formula  case  functional  remark  longitudinal surface stress along the 5.09 Å edge of the surface cell (negative if compressive) [N/m]  surface stress f⊥ (perpendicular to the 5.09 Å cell edge, positive for tension) [N/m]  magnitude of the surface shear stress along the 5.09 Å cell edge [N/m]
vacuum-separated HfO2 (010) slab containing 6 cation layers and constructed from the monoclinic structure (space group P21/c)  with 3 H2O taken up on each face per 26 Å² cell  r²SCAN+rVV10  not checked against measurements  -1.19  -1.20  0.60